Computed values

formula  space group  case  theory  remark  result  measured
clinopyroxene MgGeO3  C2/c  (001) surface, 5.1 Å film  PBE  -  electron affinity 3.64 eV  -
orthorhombic bismuth antimonate  Cmmm, orthorhombic  neutral oxygen vacancy (3-fold site), relative to the pure elements, supercell of 24 atoms  AM05  doubtful: it includes the strain energy of another functional's geometry  formation energy 1.59 eV  -
orthorhombic Sr2Au2AsBi  Amm2, orthorhombic  -  PBEsol  -  volume 26.7 Å³/atom  -
Ca2SnO4  Pbam  -  PBE  -  shear modulus (Hill average) 62.41 GPa; Young's modulus (Hill average) 158.9 GPa; Poisson's ratio (Hill average) 0.273; longitudinal speed of sound in a polycrystal 6.563 km/s; transverse speed of sound in a polycrystal 3.666 km/s; elastic Debye temperature 511.2 K  -
rhombohedral MgZnSe2  R3m, rhombohedral  silver replacing zinc, 1 in every 7 substituted  PBE  doubtful  net spin moment of the cell 0.344 μB; largest spin moment on one atom 0.047 μB  -
rhombohedral GaLaO3  R-3c, rhombohedral  -  PBE  -  lattice constant a 5.600 Å; lattice constant c 13.46 Å; density 6.992 g/cm³; mean distance to the nearest neighbour 2.087 Å; mean distance from La to its 3 nearest neighbours 2.408 Å  a = 5.579, c = 13.54 Å (high-temperature, LaAlO3 type, high-temperature phase, hexagonal axes); GaLaO3 (perovskite, Pnma): density = 7.208 g/cm³ (from unit-cell volume)
rhombohedral Ga4AlAs5  R3m, rhombohedral  zinc replacing gallium (site 1 of 4), 1 in every 12 substituted  PBE  doubtful  substitution energy 0.74 eV  -
trigonal Sn2Ge5Si  P3m1, trigonal  neutral germanium vacancy (site 1 of 5), 32-atom supercell at -2.4% equibiaxial strain parallel to (0001), pure elements as reservoirs  SevenNet-0 (machine-learned potential)  -  formation energy 0.26 eV  -
NbMo  -  slab cut parallel to the (010) plane, roughly 9 Å in thickness, corresponding to a {110} face of the cubic parent  PBE  -  density of states within about 0.2 eV of the Fermi level 0.959 states/eV per atom  -
(010) orthorhombic TaNb2CN2 surface  Immm, orthorhombic  8.8 Å slab  PBE  doubtful: it includes the strain energy of another functional's geometry  surface energy 1.04 J/m2  -
rhombohedral TiNbRu4Al2  R-3m, rhombohedral  neutral ruthenium antisite on the titanium site, relative to the pure elements, supercell of 32 atoms  PBEsol  -  formation energy 2.57 eV  -
CdI2-type hafnium disulfide  -  2D sheet, 1-layer  LDA  -  ionization potential 6.40 eV  -